Computed values

Formula & Symmetry & Case & Theory & Electronic DOS in a window of about ±0.4 eV centered on the Fermi energy [states/eV per atom] \\
\hline
Au$_2$Sb$_2$Sn & R$\bar{3}$m, no. 166 & neutral Cu in an interstitial position (Cu$_{i}$), 35-atom cell & WC & 0.472 \\